Simulation summary

compound; space group; theory; result
ScAg2Zn10; Fmmm; DFT-r2SCAN; "real dielectric function ε_1(633 nm) -6.5; ε″(633 nm) 18"
Zr5GeBi3; P63/mcm; DFT-r2SCAN; "imaginary part of the interband dielectric function at 0.5 eV 63; imaginary part of the interband dielectric function at 0.75 eV 48; imaginary part of the interband dielectric function at 1 eV 45; imaginary part of the interband dielectric function at 1.25 eV 42; imaginary part of the interband dielectric function at 1.5 eV 30; imaginary part of the interband dielectric function at 2 eV 17"
Cs3PaTe8; I-42m; DFT-HSE06; "calculated smallest direct band-gap energy E_g,dir 1.62 eV; calculated electronic band gap E_g with SOC included 1.47 eV; calculated lowest direct energy gap with spin–orbit effects 1.50 eV"
Na2FeIO6; P21/c; DFT-r2SCAN; "average atomic basin volume of sodium from Bader analysis 7.6 Å³; average atomic basin volume of iron from Bader analysis 7.5 Å³; average atomic basin volume of iodine from Bader analysis 8.3 Å³; average atomic basin volume of oxygen from Bader analysis 13.0 Å³"
Ca4SnSe5; C2/m; r²SCAN+rVV10 shifted to the HSE06 gap; "calculated energy difference ΔE (absorption onset minus band gap) 0.46 eV; direct-transition absorption onset at α = 10 × 10⁴ cm⁻¹ 3.54 eV; linear absorption coefficient (direct transitions, 589 nm) 0.00 per μm; maximum theoretical PV efficiency for a 0.5-micrometer-thick absorber (direct absorption only) 4.5 %"
BaSnS3; Pnma; r²SCAN + spin-orbit coupling; "spin-splitting energy ΔE (VB) 0.00 meV; spin-splitting parameter α of the valence band 0.00 eV Å; conduction band spin-splitting energy 0.00 meV; spin-splitting parameter α of the conduction band 0.00 eV Å"
CsPuSnF6; P1; r²SCAN shifted to the HSE06 gap; "n(0) 1.56; ε_∞ 2.43; refractive index n (λ = 589 nm) 1.57; optical birefringence (λ → ∞) 0.030; refractive-index anisotropy at 589 nm 0.030; Abbe number V_d 54"
Ba2GaF8; P-1; DFT-r2SCAN; "log-log slope of magnetic moment versus volume 0.05; bulk modulus 52.9 GPa"